Simulation summary

r2SCAN+rVV10 run on monoclinic Al₂O₂(CO₃) [P2₁] finished: theoretical density = 2.71 g cm⁻³, ΔE vs. competing phases = 101 meV atom⁻¹, energy of cohesion = 6.20 eV atom⁻¹
r2SCAN+rVV10 run on monoclinic calcium tin tantalum oxide (CaSn₃Ta₂O₁₂) [C2/c] finished: theoretical density = 7.16 g cm⁻³, energy of cohesion = 6.12 eV atom⁻¹